Calculated properties

HSE06 hybrid DFT run on TiRu3RhAl3 (P4mm), Mn substituting for Ti, 1 in 4 finished: DOS near E_F (about ±0.4 eV) = 0.397 states/eV per atom, spin polarisation near the Fermi level = 9.21 %, M_tot per cell = 4.713 Bohr magnetons, largest local spin magnetic moment μ_spin = 4.167 Bohr magnetons